First-principles data

r²SCAN+rVV10 gives monoclinic SbTeSe (C2/m, No. 12) a formation energy of -0.2 eV/atom.
r2SCAN gives monoclinic CsGdP₄O₁₂ (P2₁/c, No. 14) (at a temperature of 300 K) a median mean free path of heat-carrying phonons of 22 nm, a v_median of heat-carrying phonons of 2.1 km/s and a median heat-carrier lifetime of 9.7 ps.
r2SCAN predicts that Zn2Ge3O8 (C2/m) (at 600 K) has a lattice thermal conductivity κL in the a direction of 4.6 W m-1 K-1, a κph ∥ b of 4.9 W m-1 K-1 and a lattice part of the thermal conductivity along c of 6.4 W m-1 K-1.
r²SCAN and r²SCAN+rVV10 predicts that orthorhombic GaAlCl₄ (Pnna, No. 52) has an ε_inf of 3.25, an ε_ion of 13.3, a refractive index of 1.80, a Δn of 0.063, a reflectance in the transparent region below the gap of 0.082 and an optical polarizability of 16.1 Å³ per formula unit.
r²SCAN+rVV10 gives orthorhombic ZrGeTeSe₃ (Cmc2₁, No. 36) a maximum phonon frequency of 276 cm⁻¹, a highest LO phonon frequency at Γ of 276 cm⁻¹, a ⟨ωph⟩ of 149 cm⁻¹, a first-moment Debye temperature of 286 K, a widest gap in the phonon density of states of 16 cm⁻¹ and a vibrational zero-point energy of 27.7 meV/atom.
r2SCAN gives LaCrSe3 (Pnma) (at 300 K) a lattice thermal conductivity κL of an individual 100 nm crystallite along the a axis of 1.8 W m-1 K-1, a κL along b in a single 100 nm grain of 3.6 W m-1 K-1 and an intragrain lattice thermal conductivity along c for a grain size of 100 nm of 1.6 W m-1 K-1.
r2SCAN gives tetragonal Ti₈AlC₄ (I4/m, No. 87) a relative change in cell parameter a (%) for a relative volume change of 1% of 0.36 and a percent change in lattice parameter c per 1% change in volume of 0.27.
r2SCAN predicts that orthorhombic ZnGeN₂ has a thermal expansion contribution to the band gap temperature coefficient at 300 K of -0.09 meV/K, a ΔEg from zero-point lattice expansion of -46 meV and an implicit (lattice dilation) shift of Eg at 300 K from its static-lattice value of -59 meV.